Simulation summary

1. RhCo4Pt3 (010) surface (C2/m), 6.6 Å thick film: GAM (remark: doubtful: it includes the strain energy of another functional's geometry) surface energy 2.04 J/m2
2. Gd7O12 (R-3): r2SCAN50 (remark: doubtful) theoretical gap between filled and empty levels 4.209 eV